Simulation summary

CaLaO(BO₃) [Pnma] by DFT-r2SCAN => electron density-of-states effective mass 0.66 m0, effective density of states in the conduction band at room temperature 1.3e+19 per cm³, ΔE to next CB 0.31 eV, hole effective mass 1.9 m0, mh* (DOS) 2.1 m0, effective density of states for holes at room temperature 7.7e+19 per cm³
Zr2PtAl [Amm2] by DFT-r2SCAN => occupation n_4d per Zr atom 3.0, occupied Zr 4d band centre relative to EF -2.06 eV, occupation n_5d per Pt atom 8.9, occupied Pt 5d band centre relative to EF -4.09 eV, occupation n_3p per Al atom 2.4, occupied Al 3p band centre relative to EF -2.51 eV
Ca₂Fe₂CP₂ [C2/m] by DFT-r2SCAN => largest sphere-integrated spin magnetic moment 1.56 Bohr magnetons
VSeBr [C2/m] by r2SCAN+rVV10 => hole eff. mass (12° from a) 2.0 m0, b-axis hole effective mass 3.3 m0, hole effective mass mh* at 12° from the (001) normal 5.3 m0
C₁₆H₁₇NO₃S₂ [P1̄] by r2SCAN+rVV10 => occupation n_2p per C atom 2.7, occupied C 2p band center relative to the valence band maximum -5.34 eV, occupation n_1s per H atom 0.7, occupied H 1s band center relative to the valence band maximum -5.64 eV, occupation n_2p per O atom 4.3, occupied O 2p band center relative to the valence band maximum -4.56 eV
ordered Rb₀.₅Li₀.₅AcS₂ [Cmcm] by r2SCAN+rVV10 => electric field gradient Vzz at Rb 1.35 ×10²¹ V/m², EFG asymmetry parameter η at the Rb site 0.93, magnitude of e²qQ/h at the Rb site 4.37 MHz, highest Rb NQR frequency 2.48 MHz, electric field gradient Vzz at Li -0.041 ×10²¹ V/m², EFG asymmetry parameter η at the Li site 0.18
KPuO₃Cl [P2₁/m] by r2SCAN shifted to the HSE06 gap => refractive index along the a axis at 589 nm 1.96, refractive index at 589 nm nearly normal to the ab plane 1.98, principal refractive index at 589 nm approximately along b* 2.14
NbVWMo [F4̄3m] by DFT-r2SCAN => formation energy from the elements -0.1 eV/atom
Sr₂Sc₂Sn₂O [I4/mmm] by DFT-r2SCAN => occupation n_3d per Sc atom 1.6, occupied Sc 3d band centre relative to EF -2.65 eV, occupation n_5s per Sn atom 1.6, occupied Sn 5s band centre relative to EF -7.38 eV, occupation n_5p per Sn atom 3.9, occupied Sn 5p band centre relative to EF -1.81 eV
NiPtSb4 [P2/m] by DFT-r2SCAN => occupation n_3d per Ni atom 8.9, occupied Ni 3d band centre relative to EF -2.59 eV, occupation n_5d per Pt atom 9.0, occupied Pt 5d band centre relative to EF -4.24 eV, occupation n_5s per Sb atom 1.7, occupied Sb 5s band centre relative to EF -9.61 eV
Pd₆Bi₂P [Fm3̄m] by DFT-r2SCAN => average Bader charge of Pd -0.23 e, average Bader charge of Bi 0.60 e, average Bader charge of P 0.18 e
MgZnSnO4 [Imma], 119Sn Mössbauer spectrum by DFT-r2SCAN => Sn isomer shift relative to CaSnO₃ or SnO₂ 0.24 mm/s, QS(Sn) 0.88 mm/s, electric field gradient Vzz at Sn -10.1 ×10²¹ V/m², EFG asymmetry parameter η at the Sn site 0.57
ordered NiI₁.₅Br₀.₅ [C2/m] by r2SCAN+U+rVV10 => computed smallest direct gap 1.66 eV, computed band gap with SOC 1.40 eV
PbAlBrCl₄ [C2/m] by DFT-HSE06 => computed Eg 4.8 eV
Pd₄Sb [I4/m] by DFT-r2SCAN => colour parameter L* 80, a* -1, CIELAB b* (+ yellow, − blue) 8, colour coordinate C* (CIELAB) 8
Pt2Si3 [Pnma] by DFT-r2SCAN => closest Si–Si contact distance 2.37 Å, shortest Pt–Si bond length 2.40 Å